Calculated properties

CdIn₂Se₄ (space group I4̄2m) by HSE06@PBE → calculated band gap 1.5 eV [expt.: CdIn2Se4 (α, P-42m): band gap 1.55 eV (indirect, photoconductivity)]